Calculated properties

Sc3Au2Cu (P-3m1) was studied in DFT-r2SCAN, where its lattice constant a equals 4.721 Å and its lattice constant c equals 11.64 Å.
Within DFT-r2SCAN, Cd incorporated on the In sublattice (11-fold site) in tetragonal CaPtIn5 (P4/mmm, tetragonal) (1 in every 20 substituted) is found to have a lattice constant a of 4.698 Å, a lattice constant c of 7.507 Å, a mean distance from the doped site to its 11 nearest neighbours of 3.157 Å and a change in volume per atom of -0.338 %.
Within DFT-r2SCAN, Ge substituting for Tl in TlGaF6 (R-3) (1 in 4) is found to have a lattice constant a of 5.096 Å, a lattice constant c of 14.11 Å, a mean distance from the doped site to its 6 nearest neighbours of 1.820 Å and a change in volume per atom of -0.766 %.
Within optB86b-vdW, trigonal TiWP2(11-20) (P-3m1, trigonal) (thickness t = 11.2 Å) (remark: doubtful: it includes the strain energy of another functional's geometry) is found to have a surface energy of 2.2 J/m2.
rhombohedral Cu6Zn(10-11) (R-3, rhombohedral) (thickness t = 8.5 Å) was studied in vdW-DF3-opt2, where its work function equals 4.6 eV.
tetragonal Mg3Sc4Cu(1 1 0) (P4/mmm, tetragonal) (thickness t = 6.9 Å) was studied in DFT-PBEsol, where its surface energy equals 1.2 J/m2.
FrAlPo2 (C2/c) was studied in HLE16, where its hole mass (harmonic mean over directions) equals 1.309 m_e.
Within DFT-r2SCAN, the (100) surface of HfRh2Al5 (I4/mmm) (6.1 Å film) is found to have a mean distance to the nearest neighbour of 2.540 Å, a distance between the film's outermost nuclei of 4.147 Å and a shortest distance between two atoms of 2.439 Å.